TASK run on interstitial H near the interface of SiO2 on 4H-SiC(11-20), 1.5 Å into the 4H-SiC from interface 1, bonded to 1 C + 1 Si at charge +1, bonded to 2 Si at charge -1 (remark: one site in one model; shallow levels aren't counted) finished: equilibrium defect charge at EF − EV = 0, referenced to the 4H-SiC valence band = 1 e, lowest-formation-energy charge state at the 4H-SiC conduction band minimum = -1 e